DFT results

compound	space group	system	theory	remark	resonant phonon-scattering frequency [THz]
3C-SiC	F-43m	S on C's site, charge +2	PBEsol (partly with r2SCAN force constants) + T-matrix	not checked against measurements; the defect's scattering is probably a little low; a weak resonance can come from the cell's size	6.8